clean Ru(0001), (2,4-dimethylpentadienyl)(ethylcyclopentadienyl)ruthenium adsorbed on a full inhibitor layer of 3-hexyne (bound by hexyne → C6H9* + ½ H2; 3.2 per nm²), less one molecule per cell,, lateral cell area: 1.57 nm² / transition-state theory on r2SCAN+rVV10 (remark: not checked against measurements; with estimated vibrations) / log10 of the rate constant of molecular desorption in s⁻¹ (150 °C): 12.7
bare W(110), reaction [C2H3O2]* + Ru(EtCp)2 → EtCp* + [C2H3O2]Ru(EtCp)* (Ru(EtCp)2 = bis(ethylcyclopentadienyl)ruthenium) at a full inhibitor layer of acetic acid (bound by AcOH → C2H3O2* + ½ H2; 7.4 per nm²), 1.48 nm² cell / rev-vdW-DF2//r2SCAN+rVV10 (remark: not checked against measurements; from a constrained structure, not a true saddle) / transition-state energy (relative to the separated reactants): 9.26 eV / activation barrier (from the adsorbed state): 9.77 eV
initially bare AlN(10-10), after adsorbing 19.4 F per nm², 0.93 nm² cell / r2SCAN+rVV10 (remark: a rebuilt layer, which a real surface needn't reach) / mean Bader charge (added F bonded to 2 Al): -0.91 e / mean F-Al bond length (added F bonded to 2 Al): 1.819 Å
the gas-phase reaction HfCpCl3 + Si(OCH3)(OSiH3)3 → Hf(OSi(OSiH3)3)Cl3 + cyclo[CH(CH3)CHCHCHCH], second reactant: a molecular model of a methoxy group; surface modeled: silica / ωB97X-D3(BJ) (remark: another of the model's groups binds in the highest saddle, which may lie too low) / activation entropy at 298 K and 1 bar (from separated reactants, singlet path): -253.3 J/(mol K) / zero-point contribution to the activation enthalpy (from separated reactants, singlet path): -2.0 kJ/mol
TiO₂ (rutile phase, 8-f.u. supercell, 1 Ti replaced with C), stress-free, space group Cm / DFT-PBEsol (remark: not checked against measurements) / lowest zone-center optical phonon (24-atom cell, no LO-TO splitting): 93 cm-1 / highest zone-center optical phonon (24-atom cell, no LO-TO splitting): 1368 cm-1
the reaction Mo(C6H6)(NH2)* → Mo(C6H6)* + NH2* on Mo/N-terminated β-Mo2N(001) / rev-vdW-DF2 / Mo-N distance in the transition state (breaking bond): 2.72 Å / magnitude of the transition state's imaginary frequency (rigid slab): 130 cm-1 / net Bader charge on the adsorbate in the transition state: -0.43 e / zero-point correction to the forward barrier: -0.03 eV
HfO₂ in the polar orthorhombic Pca2_1 structure with Al replacing 6.25% and Ce replacing 3.12% of the cations, charge-balanced by vacancies on 1.56% of the O sites, zero external stress, one Hf₂₉Al₂CeO₆₃ SQS supercell, one domain, index 1 for the long axis and 3 for the polar axis, pointing along P relative to fluorite / DFT-r2SCAN (remark: not checked against measurements) / piezoelectric constant d33: -2.2 pm/V / piezoelectric constant d31: -3.9 pm/V / piezoelectric constant d32: -1.5 pm/V / piezoelectric constant d15: -3.4 pm/V / piezoelectric constant d24: 8.0 pm/V / piezoelectric constant d33,f of a clamped film (along c): -3.66 pm/V
In-substituted Si₃Ge (P-4m2, 4.17% of the Si sublattice, dopant concentration 1.5×10²¹ cm⁻³), ordered alloy, periodic array of neutral dopants, site beside 2 Si and 2 Ge, at the undoped r2SCAN lattice, site symmetry mm2, no spin-orbit coupling / HSE06 on r2SCAN geometries (remark: not checked against measurements; another form is close in energy, and other methods may prefer it; the mass is rough, as the band is strongly mixed) / band velocity relative to the undoped band's (corrected for the array's band folding, at the Fermi surface): 1
gaseous HfCl4⁺, doublet, cation of: hafnium tetrachloride / ωB97X-D3(BJ) / zero-point energy: 0.127 eV / lowest harmonic wavenumber: 54 cm-1 / highest harmonic wavenumber: 452 cm-1
non-crystalline InGaZnO₄, O atom (bonded to 1 In, 1 Ga and 2 Zn; 3.89 Å from the defect) at an O vacancy (charge +2; the missing O was bonded to 2 Ga and 1 Zn; nearest metals Ga at 2.1 Å, Zn at 2.2 Å, Ga at 2.6 Å, Zn at 3.0 Å and In at 3.2 Å) / HSE06 on r2SCAN geometries (remark: such values missed their lab check; a learned potential made the glass) / quadrupole coupling C_Q of ¹⁷O: 0.94 MHz
(101) face of alpha-cristobalite SiO₂ carrying 4.9 hydroxyls per square nanometre as single silanols, Cl atom (in Cl2HSi; bonded to Si; one of 2 alike) of the adsorbed product of the step O-H* + SiHCl3 → O-SiHCl2* + HCl, surface coverage 0.61 nm⁻² / HSE06 ΔSCF on r2SCAN+rVV10 geometries (remark: not checked against measurements; the product may have lower forms) / core-level Cl 2p3/2 binding-energy shift (relative to Cl bonded to Si in gaseous SiHCl3): -0.13 eV
homogeneous gas reaction TaI₅ + SiCl₃ → TaI₄ + SiCl₃I (abstraction route) / r2SCAN-D4//ωB97X-D3(BJ) (remark: the same calculation in ωB97M-V missed its lab check on transition metals' reaction enthalpies; strong spin-orbit coupling is left out) / reaction enthalpy at 298 K: -108.7 kJ/mol
MeCHO adsorbed on bare RuO2(110), coverage 0.85 × 10¹⁴ cm⁻², molecular state / r2SCAN+rVV10 (remark: the slab's magnetism is unchecked; the slab's magnetism is probably much exaggerated) / deformation energy of the surface: 0.78 eV / deformation energy of the adsorbate: 2.16 eV / interaction energy of the deformed adsorbate and surface: -4.77 eV / nonlocal dispersion term of the adsorption energy: -0.31 eV
Al3 Ni2 (No. 164), randomly placed interstitial O atoms, 12.0 defects per 100 lattice sites, starting position selected by DFT screening / DFT-PBEsol (remark: the interstitials may not be on their most stable site; many interstitials left their starting site; not fully relaxed) / typical distance from O to the nearest O: 2.72 Å / typical distance from O to the nearest Ni: 1.97 Å / typical distance from O to the nearest Al: 1.81 Å / typical distance from Ni to the nearest Ni: 2.62 Å / typical distance from Ni to the nearest Al: 2.37 Å / typical distance from Al to the nearest Al: 2.74 Å
removal of one oxygen atom from an isolated SiO(OH) molecule to leave Si(OH) / B2GP-PLYP-D3(BJ)//ωB97X-D3(BJ) (remark: not checked against measurements) / bond dissociation energy at 0 K: 5.69 eV
gas-phase reaction Pt(C2H4)(CO)3 → Pt(CO)3 + C2H4 / a collision-limit estimate on ωB97M-V//PBE0-D3(BJ) (remark: not checked against measurements; at the collision or kT/h limit) / log10 of an upper bound on the high-pressure rate constant in s⁻¹ (200 °C): 13.0
dimerized (100) face of Si₀.₅Ge₀.₅ (2×1 reconstruction, every dimer atom singly Cl-terminated), PCl3 adsorbed, lateral cell area: 1.22 nm² / r2SCAN+rVV10 (remark: one random arrangement of the alloy) / shortest distance from the molecule's P to the surface's Cl: 3.46 Å
TiN(111) with a complete NH monolayer at the would-be N positions, N atom (in C6H18HfN3; bonded to 2 C and Hf; accepting an H bond from N; one of 3 alike) of the adsorbed product of the step N-H* + Hf(NMe2)4 → N-Hf(NMe2)3* + HNMe2, surface coverage 1.08 nm⁻² / RPBE ΔSCF on r2SCAN+rVV10 geometries (remark: not checked against measurements; an idealized termination; the product may have lower forms; the hole is probably overscreened in this small cell) / core-level N 1s binding-energy shift (relative to N bonded to 2 C and Hf in gaseous Hf(NMe2)4, after adding the adsorbate-free surface's work function): -2.57 eV
gaseous [ZnBr2]2, name: zinc dibromide dimer / PBE0-D3(BJ)//ωB97X-D3(BJ) / vertical ionization energy: 9.79 eV
the gas-phase dissociative ionization e⁻ + Ru(allyl)I(CO)3 → Ru(allyl)(CO)3 + I⁺ + 2 e⁻ / r2SCAN-D4//ωB97X-D3(BJ) (remark: not checked against measurements; includes a large, rough spin-orbit shift) / thermochemical threshold energy at 0 K: 12.73 eV
gas-phase reaction Mo((CH3)3CN)2Cl2 → Mo((CH3)3CN)2Cl + Cl / a collision-limit estimate on ωB97M(2)//PBE0-D3(BJ) with Lindemann falloff (remark: not checked against measurements) / log10 of an upper bound on the rate constant in s⁻¹ (300 °C, in 100 Pa of N2): -20.1
aqueous conversion of [Cu(NH3)(OH)(H2O)3]⁺ (square pyramidal, doublet) to [Cu(NH3)(OH)(H2O)2]⁺ (square planar, doublet), stoichiometry completed with H₂O(l) / ωB97M-V/SMD//B3LYP-D4 with no outer waters (remark: not checked against measurements) / standard Gibbs energy change at 25 °C: 2.4 kJ/mol
Pca2_1 ZrO₂ (001) slab in vacuum (6 cation layers), c polar, 53 Å² 1×2 cell, 2 × (OH⁻ on the P+ surface, H⁺ on the P− surface), 1 Sr replacing Zr in the outermost cation layer at P+, 1 oxygen vacancy per cell / r2SCAN+rVV10 (remark: not checked against measurements) / mean effective coordination number of Sr: 6.8 / mean bond length of Sr: 2.629 Å / mean Bader charge of Sr: 1.66 e / shortest distance from Sr to O vacancy: 2.22 Å / mean change in the bond vectors far from the dopants: 0.02 Å
t-phase HfO₂ (space group P42/nmc), on a (001) polar-phase template at 0% epitaxial strain, each phase in its own minimum-energy orientation / r2SCAN+rVV10 / density: 10.553 g/cm³ / effective polar phonon frequency: 138 cm-1